Calculated properties

Formula & Symmetry & Case & Functional & Remark & Result & expt. \\
\hline
Rh$_2$YZn$_4$ & P4$_2$/mnm, no. 136 & (001) face, d$_{slab}$ = 10.3 Å & r2SCAN meta-GGA & - & density of states within about 0.2 eV of the Fermi level 0.426 states/eV per atom & - \\
Ge$_2$PdRuSr & I$\bar{4}$m2, no. 119 & (100) face, d$_{slab}$ = 6.3 Å & HSE06 hybrid DFT & - & density of states within about 0.2 eV of the Fermi level 0.390 states/eV per atom & - \\
CoFeGaRh & F$\bar{4}$3m, no. 216 & (110) face, d$_{slab}$ = 8.2 Å & DFT-LDA & - & net magnetic moment 1.1 μB/atom & - \\
stannite Cu2CdSnS4 & I-42m & Si substituting for Cu, 1 in 8 & HSE06 hybrid DFT & doubtful & calculated widest gap near the Fermi level 0.603 eV & undoped Cu2CdSnS4 (stannite, I-42m): band gap = 1.29 eV (direct) \\
Br$_6$CaPb$_2$ & - & atomically thin sheet & HISS & - & electron affinity 3.7 eV & - \\
BeCl$_4$Cu$_2$ & I$\bar{4}$2m, no. 121 & - & TASK & - & mean electron effective mass 0.41 m_e & - \\
nickel cobalt sulfide & I4$_1$/amd, no. 141 & gallium incorporated on the nickel sublattice, 1/4 substitution & MS0 & - & density of states within about 0.4 eV of the Fermi level 0.497 states/eV per atom & - \\
LuMg$_2$ Laves phase & - & (10$\bar{1}$0) face, d$_{slab}$ = 15.4 Å & r2SCAN meta-GGA & - & density of states within about 0.2 eV of the Fermi level 0.864 states/eV per atom & - \\
Ge$_2$O$_6$SnZn & R3, no. 146 & neutral zinc vacancy, calculated in a cell of 40 atoms & DFT-LDA & - & density of states within about 0.4 eV of the Fermi level 0.113 states/eV per atom & - \\
Ga$_2$InSb$_3$ & Cmc2$_1$, no. 36 & (110) face, d$_{slab}$ = 8.6 Å & HISS & - & electron affinity 3.6 eV & - \\
HfRb$_4$Te$_4$ & I$\bar{4}$2m, no. 121 & - & DFT (PBEsol) & - & shear modulus (Hill average) 5.78 GPa; Young's modulus (Hill average) 15.23 GPa; elastic constant C11 22.95 GPa; elastic constant C12 9.30 GPa; elastic constant C13 7.33 GPa & - \\
Nb$_4$Sn$_3$ & I4/mmm, no. 139 & neutral tin vacancy (14-fold site), supercell of 35 atoms, under niobium-rich conditions & AM05 & doubtful: it includes the strain energy of another functional's geometry & formation energy 2.3 eV & - \\
O$_6$SbSr$_2$Y & P2$_1$/c, no. 14 & (010) face, d$_{slab}$ = 8.8 Å & HISS+SOC & - & calculated smallest direct gap 4.603 eV & - \\
GeIn$_2$MgO$_6$ & R3, no. 146 & nitrogen incorporated on the oxygen sublattice (site 2 of 2), 1/24 substitution & HSE06 hybrid DFT & - & calculated widest gap near the Fermi level 2.532 eV; calculated gap between filled and empty levels 2.532 eV; net spin moment of the cell 1 μB; largest spin moment on one atom 0.682 μB & - \\
La5CoAu2 & Pbam & (100) surface, 13.5 Å film & HSE06 hybrid DFT & - & calculated band gap 0.0 eV & - \\
Al$_2$CaSe$_4$ & Cccm, no. 66 & indium incorporated on the aluminum sublattice, 1/12 substitution & DFT-LDA & - & calculated widest gap near the Fermi level 2.411 eV; calculated gap between filled and empty levels 2.411 eV & - \\
neptunium monoxide & Fm$\bar{3}$m, no. 225 & - & DFT-LDA & - & net magnetic moment 1.6 μB/atom & - \\
MgZrPtPd & F-43m & Cu substituting for Mg, 1 in 8 & HSE06 hybrid DFT & - & density of states within about 0.4 eV of the Fermi level 0.487 states/eV per atom & - \\
AuBiSn & F$\bar{4}$3m, no. 216 & (110) face, d$_{slab}$ = 12.1 Å & DFT (PBEsol) & - & surface energy 0.5 J/m2 & - \\
CoP$_2$RuSc & I$\bar{4}$m2, no. 119 & (100) face, d$_{slab}$ = 7.6 Å & HSE06 hybrid DFT & - & calculated band gap 0.0 eV & - \\
MoNbV$_2$ & P4/mmm, no. 123 & (110) face, d$_{slab}$ = 4.3 Å & PET-OMAD-S (machine-learned potential) & - & surface energy 2.4 J/m2 & - \\
CGe$_2$Si$_7$ & R3m, no. 160 & (11$\bar{2}$0) face, d$_{slab}$ = 7.5 Å & DFT (PBEsol) & - & density of states within about 0.2 eV of the Fermi level 0.317 states/eV per atom & - \\
Ga$_2$InTe$_3$ & - & atomically thin sheet & HSE06 hybrid DFT & - & ionization energy 5.5 eV & - \\
Ir$_4$Nb$_5$Pd & P4/mmm, no. 123 & - & mBEEF & - & density of states within about 0.2 eV of the Fermi level 0.793 states/eV per atom & - \\